| Formula | Symmetry | Theory | Result |
|---|---|---|---|
| C16H11ClOSe | P-1 | r²SCAN+rVV10 shifted to the HSE06 gap | refractive index at long wavelengths 1.90; electronic permittivity 3.63; refractive index at 589 nm 1.98; birefringence at long wavelengths 0.292; birefringence at 589 nm 0.339; Abbe number 15 |
| MnTeO4 | P21/c | r²SCAN+U | mean spins with what they induce (Mn) 5 μB |